Computed values

crystal, space group, system, experimental value, functional, remark, result
MgMnO2, Cm, -, -, PBE, doubtful, direction-averaged hole mass mh (harmonic mean) 3.709 m₀
LiNbS3, R3c, -3% biaxial strain in the (0001) plane, -, PBE, -, direction-averaged hole mass mh (harmonic mean) 0.644 m₀; E_strain 10.06 meV/atom; mean biaxial stress (tension positive) -2.819 GPa
Hf3S4Se2, #8, -, -, PBE+D3(BJ), -, direction-averaged hole mass mh (harmonic mean) 0.313 m₀
K2AuCl3, P-3m1, -, -, PBEsol, doubtful, direction-averaged hole mass mh (harmonic mean) 1.477 m₀
SiGe, #11, "under biaxial strain of +2% in the (001) plane, other dimensions fixed", -, r2SCAN, -, direction-averaged hole mass mh (harmonic mean) 0.145 m₀; E_strain 10.96 meV/atom; mean biaxial stress (tension positive) 3.936 GPa
Ga5In2P7, #160, (0001) plane strained biaxially by +1.5%, -, PBE, -, direction-averaged hole mass mh (harmonic mean) 0.186 m₀; E_strain 4.583 meV/atom; mean biaxial stress (tension positive) 2.222 GPa
rock-salt LiF, -, at 10 gigapascals, -, PBEsol, doubtful, direction-averaged hole mass mh (harmonic mean) 2.192 m₀
Sn3Ge3N8, P-6, -, -, PBEsol, doubtful, direction-averaged hole mass mh (harmonic mean) 1.750 m₀
LiLaSb2O7, I-4m2, -, -, SCAN, doubtful, direction-averaged hole mass mh (harmonic mean) 4.991 m₀
AlGaN2, #156, "ε_[0001] = +2%, uniaxial", -, MS2, -, direction-averaged hole mass mh (harmonic mean) 0.563 m₀; E_strain 4.624 meV/atom; longitudinal stress in uniaxial tension (+) or compression (−) 6.835 GPa
Al3As2Sb, #156, -, -, PBEsol+D3(BJ), -, direction-averaged hole mass mh (harmonic mean) 0.222 m₀
YTlO3, R32, -, -, LDA, -, direction-averaged hole mass mh (harmonic mean) 2.127 m₀
TiO2, #152, "ε_[0001] = +1%, uniaxial", "unstrained TiO2 (anatase, I41/amd): hole mass = 0.8 m_e (298 K)", GFN1-xTB (tight binding), -, direction-averaged hole mass mh (harmonic mean) 2.632 m₀; E_strain 0.239 meV/atom; longitudinal stress in uniaxial tension (+) or compression (−) 0.446 GPa
W2S3Se, Imm2, -, -, rev-vdW-DF2, -, direction-averaged hole mass mh (harmonic mean) 0.750 m₀
wurtzite ZnSe, #186, (0001) plane strained biaxially by -1.5%, "unstrained ZnSe (zincblende, F-43m): hole mass = 0.6 m_e (300 K)", PBEsol, -, direction-averaged hole mass mh (harmonic mean) 0.259 m₀; E_strain 4.577 meV/atom; mean biaxial stress (tension positive) -2.073 GPa
c-Zr3N4, I-43d, -, -, WC, -, direction-averaged hole mass mh (harmonic mean) 0.717 m₀
marcasite FeS2, Pnnm, -, -, r2SCAN, -, direction-averaged hole mass mh (harmonic mean) 0.830 m₀
ZrHfO4, #11, (001) plane strained biaxially by -1%, -, PBE, doubtful, direction-averaged hole mass mh (harmonic mean) 1.874 m₀
PtSnS4, #10, -, -, optB86b-vdW, -, direction-averaged hole mass mh (harmonic mean) 0.487 m₀
Sn3SiC4, #215, "under biaxial strain of +1% in the (001) plane, other dimensions fixed", -, MS2, -, direction-averaged hole mass mh (harmonic mean) 0.500 m₀
Sn2BiTaO6, R-3, on the lattice of Pb2BiTaO6, -, r2SCAN, -, direction-averaged hole mass mh (harmonic mean) 0.579 m₀
Sr4ZrSn3O12, Pmmm, at 2 GPa, -, r2SCAN, doubtful, direction-averaged hole mass mh (harmonic mean) 1.123 m₀
Ga6NP5, C222, +2.4% biaxial strain in the (001) plane, -, PBE, -, direction-averaged hole mass mh (harmonic mean) 0.158 m₀; E_strain 9.381 meV/atom; mean biaxial stress (tension positive) 3.212 GPa
GaIn2P3, #156, "ε = +1.5% along [0001], all other strain components zero", -, LDA, -, direction-averaged hole mass mh (harmonic mean) 0.119 m₀